First-principles data

Zr2HfGeO8 (P-1), 2 + 2 superlattice; DD-RSH-CAM; computed energy gap 6.88 eV
rutile VO2 (P42/mnm); optB86b-vdW+SOC; D(E) averaged from about 0.4 eV below to about 0.4 eV above E_F 0.567 states/eV per atom; maximum local spin moment 1.025 μ_B; maximum magnitude of the site-projected orbital moment 0.023 μ_B
Ag4Au2InSn (P3m1), 1 + 1 superlattice; PET-OMAD-S (machine-learned potential); c44 12.26 GPa; Poisson's ratio (Hill) 0.426; polycrystalline P-wave velocity 3.137 km s⁻¹; isotropic aggregate V_S 1.126 km s⁻¹; Debye temperature (elastic) 144.0 K
LaZrCo2Ge2 (P-3m1); v2-sregTM; D(E) averaged from about 0.4 eV below to about 0.4 eV above E_F 0.660 states/eV per atom
La2Ir2Zn (Immm); SevenNet-0 (machine-learned potential); Voigt–Reuss–Hill shear modulus 14.58 GPa; aggregate Young's modulus Y (VRH) 41.67 GPa; Poisson's ratio (Hill) 0.429; polycrystalline P-wave velocity 3.305 km s⁻¹; isotropic aggregate V_S 1.168 km s⁻¹; Debye temperature (elastic) 139.8 K
Cr4BC (P4/nbm), superlattice, 1/1 stacking; DFT-PBEsol; formation enthalpy -0.24 eV per atom
NbWIr6 (P-6m2), 1 + 1 superlattice; PBEsol+DMFT; largest lasting magnetic moment of any d shell in the paramagnetic regime 0.000 μ_B; largest instantaneous d-shell moment m_inst 1.698 μ_B; m*/m_band 1.006
Cs2BaSrSb2 (Pccm), superlattice, 1/1 stacking; DFT-PBEsol; computed energy gap 1.06 eV
Zr4Mn3Rh (P4/mmm); PBEsol+DMFT; m*/m_band 2.729
Ba2CaMgPb2 (Pmc21), superlattice, 1/1 stacking; PET-OMAD-S (machine-learned potential); Voigt–Reuss–Hill shear modulus 18.23 GPa; aggregate Young's modulus Y (VRH) 44.16 GPa; maximum phonon frequency at Γ (simulation cell) 177.4 cm-1; Poisson's ratio (Hill) 0.211; polycrystalline P-wave velocity 2.890 km s⁻¹; isotropic aggregate V_S 1.749 km s⁻¹
dizirconium carbide (P-3m1); DFT-HSE06; D(E) averaged from about 0.4 eV below to about 0.4 eV above E_F 0.512 states/eV per atom
PbCu2O3 (Pmmn); TM (remark: doubtful: it includes the strain energy of another functional's geometry); formation enthalpy -0.69 eV per atom
Ru6Al5Ge (Cmmm); DFT-r2SCAN; D(E) averaged from about 0.4 eV below to about 0.4 eV above E_F 0.649 states/eV per atom
ScCo2Al2 (I4/mmm); DFT-r2SCAN; formation enthalpy -0.23 eV per atom
IrGeP (Pmn21); mBJ; computed energy gap 0.22 eV
VCoNiSi3 (R3m); DFT-r2SCAN; formation enthalpy -0.45 eV per atom
Zr6FeSe2 (P-62m); DFT-r2SCAN; D(E) averaged from about 0.4 eV below to about 0.4 eV above E_F 0.751 states/eV per atom
Sr2MgZnP2F2 (P21/m), 2 + 2 superlattice; PET-MAD-S 1.6+D3(BJ) (machine-learned potential); average volume per atom 18.6 Å3/atom
PNBr2 (Cmc21); MS1 (remark: doubtful); average electron effective mass 1.61 mₑ
VCrB2 (C2/m), superlattice, 4/4 stacking; DFT-PBEsol; D(E) averaged from about 0.4 eV below to about 0.4 eV above E_F 0.523 states/eV per atom
TaWRh4Ni2 (Cm), 2 + 2 superlattice; DFT-PBEsol; computed energy gap 0.00 eV
RbGdSeS (P2/m); DFT-r2SCAN; maximum local spin moment 6.770 μ_B
Cs2CaMgSb2 (P-4m2); DFT-PBEsol (remark: doubtful); ε(0) 11.9
VPdIr2Pt2 (Cm), superlattice, 2/2 stacking; DFT-PBEsol; average volume per atom 14.2 Å3/atom